{"formula": "ordered Hf0.5Zr0.5Mn2", "sg": "F-43m", "xc": "r2SCAN meta-GGA", "magnetic moment per atom [Bohr magnetons per atom]": 0.76}
{"formula": "Sc2AuCu", "sg": "Fm-3m", "xc": "vdW-DF-cx", "formation enthalpy [eV per atom]": -0.56}